Calculated properties

Formula, Space group, System, Theory, Net spin on the atom (in its Voronoi cell) [electrons]
diamond cubic Si, Fd-3m, "Ni on Si's site, charge -2, spin 1, about C3v symmetry, nucleus: Si with 4 Si at 2.36 to 2.37 Å, 3.8 Å from the atom with the most spin, mean of 6 alike", r2SCAN on HSE06 geometries, 0.036